Simulation summary

HSE06 run on Hg8Sb3O4F15 [P-1] finished: calculated E_g (direct) = 2.55 eV
HSE06 run on Cs2ZnBr4 (caesium tetrabromozincate) [Pnma] finished: calculated bandgap = 5.2 eV
r2SCAN+rVV10, from the optical spectrum run on BiTaSe2 [P-6m2], wavelength: 633, thickness: 10 finished: plasma frequency of the conduction electrons = 5.03 eV
r2SCAN+D4 run on SeS2 [P-3m1] finished: volume = 21 Å³ per atom